According to DFT-PBEsol, the (001) face of Co1 Ni1 Si4 (C2/m) (film 19.3 angstroms in thickness) has an E_surf of 2.0 J/m2.